[RPA@PBEsol//r2SCAN+rVV10] CO on amorphous HfO2 with 6.7 OH/nm², molecularly adsorbed at 0.84 per nm² (remark: not checked against measurements; one small patch, and a learned potential made the glass): ΔE_ads (negative means binding) = -0.25 eV
[r2SCAN+rVV10] Cl adatom on SH/H-terminated Ge(100)-(2×1) (one of each per dimer, all SH on the same side of the row), coverage of 0.78 nm⁻² (remark: not checked against measurements; a self-trapped state could be lower; the gap nearly closes, so it's sensitive to the cell and method): ΔE_ads (negative means binding) = -1.89 eV, E_ad referenced to 0.5 Cl2 = -0.58 eV